{"compound": "arsenic monofluoride (AsF)", "space_group": "P21, monoclinic", "method": "r2SCAN+rVV10", "V/N [Å³/atom]": 18.3}
{"compound": "Ge3Ti", "space_group": "Cmcm, orthorhombic", "method": "r2SCAN", "V/N [Å³/atom]": 17.5}
{"compound": "CoFe3In3O10", "space_group": "R3m, rhombohedral", "method": "r2SCAN+U", "V/N [Å³/atom]": 11.8}
{"compound": "Bi3Ca3Rh", "space_group": "Pmn21, orthorhombic", "method": "r2SCAN+rVV10", "V/N [Å³/atom]": 28.4}
{"compound": "Fe5Pd6Pt7", "space_group": "Pmm2, orthorhombic", "method": "r2SCAN", "V/N [Å³/atom]": 14.4}
{"compound": "HfMg3O5", "space_group": "Pmn21, orthorhombic", "method": "r2SCAN", "V/N [Å³/atom]": 10.5}
{"compound": "SiTa", "space_group": "C2/c, monoclinic", "method": "r2SCAN", "V/N [Å³/atom]": 15.4}
{"compound": "BaF7LaMn", "space_group": "P212121, orthorhombic", "method": "r2SCAN+U", "V/N [Å³/atom]": 14.7}